First-principles data

Q: What does DFT-r2SCAN give for Mn at the symmetric [1-100] tilt grain boundary with (11-24) boundary plane in hcp Ru (substituting on the most compressed Ru site, one solute atom per 0.65 nm²) (remark: this method missed its lab check)?
A: The segregation energy relative to a substitutional site in bulk Ru (negative = favorable segregation) is -0.11 eV.